Calculated properties

crystal, space group, method, formation energy per atom [eV atom⁻¹], experiment
ThS2, Fm-3m, r2SCAN meta-GGA, -2.3, ThS2 (Pnma): formation enthalpy = -626.3 kJ/mol (298 K)